DFT results

HF-covered Si(111):H (one H atop each top-layer Si atom, 1.7 adsorbed HF per nm²), reaction HF(g) → HF(surface, split or whole), 1.15 nm² slab cell | HSE06//r2SCAN+rVV10 (remark: r2SCAN+rVV10 missed its lab check on metals; a rebuilt layer, which a real surface needn't reach) | mean reaction energy (from zero up to this coverage): -0.72 eV | mean reaction energy (from 0.9 per nm² up to this coverage): -1.19 eV
restructured surface of fluorine-containing amorphous HfO₂ following exchange of 2.5 oxygen atoms per nm² for 2 F apiece, reaction O(surface) + F2(g) → 2 F(surface) + 1/2 O2(g), 1.20 nm² slab cell | HSE06//r2SCAN+rVV10 (remark: not checked against measurements; a rebuilt layer, which a real surface needn't reach; one patch of a glass that a learned potential made; the slab may be too thin) | mean reaction energy (from zero up to this coverage): -4.63 eV
initially bare Al(111), after adsorbing 7.3 N per nm², reaction N(g) → N(surface), 0.83 nm² cell | rev-vdW-DF2//r2SCAN+rVV10 (remark: r2SCAN+rVV10 missed its lab check; a rebuilt layer, which a real surface needn't reach) | mean reaction energy (from zero up to this coverage): -6.80 eV
Cu(110) surface carrying 1.4 adsorbed iodine atoms per nm², with no termination before adsorption, reaction I(g) → I(surface), 0.72 nm² slab cell | rev-vdW-DF2//r2SCAN+rVV10 (remark: r2SCAN+rVV10 missed its lab check) | mean reaction energy (from zero up to this coverage): -3.03 eV
Ru(0001) surface carrying 15.9 adsorbed bromine atoms per nm², with no termination before adsorption, reaction 1/2 Br2(g) → Br(surface), 0.76 nm² slab cell | r2SCAN+rVV10 (remark: this method missed its lab check; a rebuilt layer, which a real surface needn't reach) | mean reaction energy (from zero up to this coverage): -1.29 eV | mean reaction energy (from 11.9 per nm² up to this coverage): -0.32 eV
initially bare α-quartz SiO2(0001), closed by siloxane bridges, after replacing 2.8 O per nm² by 2 Cl each, reaction O(surface) + 2 HCl(g) → 2 Cl(surface) + H2O(g), 1.44 nm² cell | HSE06//r2SCAN+rVV10 (remark: not checked against measurements; a rebuilt layer, which a real surface needn't reach) | mean reaction energy (from zero up to this coverage): 0.38 eV | mean reaction energy (from 1.4 per nm² up to this coverage): 0.39 eV
β-Si₃N₄(0001) with 6.0 NH₂ and 6.0 NH per nm², after replacing 0.7 NH₂ per nm² by Br, reaction NH2(surface) + HBr(g) → Br(surface) + NH3(g), 1.50 nm² slab cell | HSE06//r2SCAN+rVV10 (remark: not checked against measurements) | mean reaction energy (from zero up to this coverage): -0.37 eV
initially clean amorphous Al₂O₃ with 0.9 O atoms per nm² each replaced by 2 Cl, reaction O(surface) + 2 HCl(g) → 2 Cl(surface) + H2O(g), 1.11 nm² slab cell | (RPA+rSE)@PBEsol//r2SCAN+rVV10 (remark: not checked against measurements; a rebuilt layer, which a real surface needn't reach; one patch of a glass that a learned potential made) | mean reaction energy (from zero up to this coverage): -2.04 eV
AlN(0001), with NH2 on three in four of the top Al atoms and NH3 on the rest, after replacing 1.0 NH2 per nm² by F, reaction NH2(surface) + 1/2 F2(g) → F(surface) + 1/2 N2(g) + H2(g), 1.00 nm² cell | rev-vdW-DF2//r2SCAN+rVV10 (remark: not checked against measurements; the polar slab has an unscreened field) | mean reaction energy (from zero up to this coverage): -3.53 eV